Q: What does r2SCAN meta-GGA give for interstitial O in non-crystalline Ga2O3 (charge -2, as an oxide ion, with O bonded to Ga at 1.85 Å, Ga at 1.92 Å, Ga at 2.03 Å) (remark: a learned potential made the glass)?
A: The highest local vibrational mode frequency of the defect (harmonic, frozen host) is 649 cm⁻¹ and the net charge on that O (Bader partitioning) is -1.32 e.

Q: What does r2SCAN meta-GGA give for Cl_O in amorphous In-Ga-Zn-O (In:Ga:Zn = 5:1:6) (charge +1, as a chloride ion, with Cl bonded to In at 2.59 Å, In at 2.78 Å, In at 2.78 Å, In at 2.89 Å, In at 3.00 Å) (remark: a learned potential made the glass)?
A: The highest local vibrational mode frequency of the defect (harmonic, frozen host) is 253 cm⁻¹ and the net charge on that Cl (Bader partitioning) is -0.69 e.

Q: What does r2SCAN meta-GGA give for nitrogen substituting for oxygen in amorphous gallium zinc oxide with Ga:Zn = 2:1 (charge -1, as a nitride ion, with N bonded to Ga at 1.82 Å, Ga at 1.82 Å, Zn at 1.92 Å) (remark: a learned potential made the glass)?
A: The highest local vibrational mode frequency of the defect (harmonic, frozen host) is 811 cm⁻¹ and the net charge on that N (Bader partitioning) is -1.60 e.